Simulation summary

Q: What does r2SCAN meta-GGA give for Pt$_2$RhZn$_4$ (I4/mmm)?
A: The heat of formation is -0.51 eV per atom.

Task: estimate the DFT (PBEsol) result for MgZn4HgSe4Te2 (Cm).
Answer: heat of formation -0.58 eV per atom

Q: What does optB88-vdW give for NiZrO3 (R-3) (remark: doubtful: it includes the strain energy of another functional's geometry)?
A: The heat of formation is -2.49 eV per atom.

Q: What does r2SCAN+D4 give for Cd3ZnSTe3 (R3m)?
A: The heat of formation is -0.59 eV per atom.

Task: estimate the r2SCAN meta-GGA result for Hf2MoRu (P4/mmm).
Answer: heat of formation -0.42 eV per atom

Task: estimate the MACE-MPA-0 (machine-learned potential) result for Mo$_3$W$_4$ (R3m).
Answer: heat of formation 0.00 eV per atom

Q: What does PBEsol+D4 give for Cl$_2$ILi (P6$_3$/mmc)?
A: The heat of formation is -1.16 eV per atom.

Q: What does DFT (PBEsol) give for MnNiRhTa (I$\bar{4}$m2)?
A: The heat of formation is -0.29 eV per atom.

Task: estimate the PET-MAD-S 1.6+D3(BJ) (machine-learned potential) result for AsIn$_2$PSe$_8$ (P1).
Answer: heat of formation -0.30 eV per atom

Q: What does TM give for K$_2$Na$_2$Te$_4$Ti (C222) (remark: doubtful: it includes the strain energy of another functional's geometry)?
A: The heat of formation is -0.86 eV per atom.

Q: What does SevenNet-0 (machine-learned potential) give for HfIrRhSn (F$\bar{4}$3m)?
A: The heat of formation is -0.70 eV per atom.

Task: estimate the PET-MAD-S 1.6 (machine-learned potential) result for Ag$_2$AuCu$_3$In$_3$Y$_3$ (Imm2).
Answer: heat of formation -0.43 eV per atom

Task: estimate the PET-OMAD-S (machine-learned potential) result for BeSSeTeZn$_2$ (C2).
Answer: heat of formation -0.61 eV per atom

Q: What does optPBE-vdW give for CuGaMo$_2$ (Pmmm)?
A: The heat of formation is 0.12 eV per atom.

Task: estimate the DFT-LDA result for Ca4MgTe4S (Immm).
Answer: heat of formation -1.64 eV per atom

Q: What does r2SCAN meta-GGA give for Ag$_3$P$_2$Pt$_3$Y$_2$ (Fmm2)?
A: The heat of formation is -0.67 eV per atom.

Q: What does r2SCAN meta-GGA give for chalcopyrite CdSiAs2 (I-42d) (remark: doubtful: two programs disagree under PBEsol)?
A: The heat of formation is -0.20 eV per atom.
As measured, it has a formation enthalpy of -74.5 kJ/mol.

Task: estimate the WC result for N$_2$OTaY (Ima2) (remark: doubtful: it includes the strain energy of another functional's geometry).
Answer: heat of formation -2.26 eV per atom

Q: What does HSE06 hybrid DFT give for CsRbAuI (F-43m)?
A: The heat of formation is -0.95 eV per atom.

Q: What does PBEsol+D3 give for BaSr2Cd2O5 (C2/m) (remark: doubtful: it includes the strain energy of another functional's geometry)?
A: The heat of formation is -2.07 eV per atom.

Q: What does PET-OMAD-S (machine-learned potential) give for LaY3P4 (Pm-3m)?
A: The heat of formation is -1.58 eV per atom.

Task: estimate the RPA@r2SCAN result for AlPtRhTi (I$\bar{4}$m2).
Answer: heat of formation -1.01 eV per atom

Task: estimate the DFT (PBEsol) result for AuCoS$_2$ (P6$_3$/mmc).
Answer: heat of formation -0.42 eV per atom

Task: estimate the AM05 result for AuCu$_3$Sb$_4$Sn$_4$ (P$\bar{4}$3m).
Answer: heat of formation 0.01 eV per atom

Task: estimate the TM result for NPS (P3$_2$).
Answer: heat of formation -0.10 eV per atom

Q: What does DFT-LDA give for SnGe9Si2 (P3m1)?
A: The heat of formation is 0.05 eV per atom.

Task: estimate the DFT (PBEsol) result for CdCu$_2$S$_2$SnTe$_2$ (Fmm2).
Answer: heat of formation -0.26 eV per atom

Q: What does PET-MAD-S 1.6 (machine-learned potential) give for AlPtTa (F$\bar{4}$3m)?
A: The heat of formation is -0.73 eV per atom.

Q: What does DFT-LDA give for ScCdAg2 (P4mm)?
A: The heat of formation is -0.20 eV per atom.

Task: estimate the HSE06 hybrid DFT result for GeO$_4$Ti (P2$_1$/c) (remark: doubtful: it includes the strain energy of another functional's geometry).
Answer: heat of formation -2.45 eV per atom

Q: What does DFT (PBEsol) give for K2Mg2AsSb (P4mm)?
A: The heat of formation is -0.63 eV per atom.

Q: What does SG4 give for AgCu$_2$Mg (I4/mmm)?
A: The heat of formation is -0.04 eV per atom.